{"formula": "bare TiN(100) slab", "case": "reaction Mo(CO)6 → Mo(CO)5* + CO* at a full inhibitor layer of thiophene (bound by thiophene → C4H3S* + ½ H2; 3.9 per nm²), less one molecule per cell,, 1.78 nm² cell, gas at 10 Pa", "xc": "transition-state theory on rev-vdW-DF2//r²SCAN+rVV10", "remark": "not checked against measurements; other bonds change too; the inhibitors move aside, over an unknown barrier; with estimated vibrations", "log10 of the backward rate constant (s⁻¹) at 250 °C": 4.9}
{"formula": "pristine Ru(10-10)", "case": "reaction Hf(NMe2)4 → C8H23HfN4* + H* (by C-H scission; Hf(NMe2)4 = tetrakis(dimethylamido)hafnium) at a full inhibitor layer of (dimethylamino)trimethylsilane (bound by SiMe3(NMe2) → SiC5H14N* + ½ H2; 2.2 per nm²), 0.92 nm² cell, gas at 10 Pa", "xc": "transition-state theory on optB88-vdW//r²SCAN+rVV10", "remark": "not checked against measurements; its electronic state is in doubt; r2SCAN+rVV10's magnetism here may be an artefact; with estimated vibrations", "log10 of the backward rate constant (s⁻¹) at 250 °C": 9.8, "log10 of the fraction of impinging molecules that react at 250 °C": -6.3}
{"formula": "bare Cu(110)", "case": "reaction Ru(tmm)(CO)3 → Ru(CO)3* + tmm* (Ru(tmm)(CO)3 = tricarbonyl(trimethylenemethane)ruthenium), 1.08 nm² cell, gas at 10 Pa", "xc": "transition-state theory on rev-vdW-DF2//r²SCAN+rVV10", "remark": "this method missed its lab check on sticking probabilities; a higher saddle may lie on the way; crowded by its periodic images", "log10 of the backward rate constant (s⁻¹) at 250 °C": 6.6}
{"formula": "pristine W(110)", "case": "reaction HfCl4 → HfCl3* + Cl* at a full inhibitor layer of CF3C2H4SH (bound by CF3C2H4SH → C3H4SF3* + ½ H2; 6.1 per nm²), 1.48 nm² cell, gas at 10 Pa", "xc": "transition-state theory on r²SCAN+rVV10", "remark": "not checked against measurements; a higher saddle may lie on the way; a product has no bond to the surface, and might desorb; an inhibitor lifts off the surface, over an unknown barrier; from a constrained structure, not a true saddle; includes a rearrangement of the surface; the inhibitors move aside, over an unknown barrier; the top may be a constrained point on the way into the layer; with estimated vibrations", "log10 of the backward rate constant (s⁻¹) at 250 °C": -6.6}